- Zr2S (space group P6_3/mmc): DFT-LDA (remark: without LO-TO splitting) highest phonon wavenumber at q = 0 (without LO–TO splitting) 335 cm⁻¹
- SrCaPt3Zn (space group R3m), uniaxially strained by -1.5% along [1-100]: MACE-MPA-0 (machine-learned potential) (remark: without LO-TO splitting) highest phonon wavenumber at q = 0 (without LO–TO splitting) 203 cm⁻¹
- Sn2PbSi (space group I-42d), -2% uniaxial strain along [110]: GGA-PBEsol (remark: without LO-TO splitting) highest phonon wavenumber at q = 0 (without LO–TO splitting) 325 cm⁻¹
- ZnTiPt6 (space group P4/mmm): HSE06 hybrid DFT (remark: without LO-TO splitting) highest phonon wavenumber at q = 0 (without LO–TO splitting) 241 cm⁻¹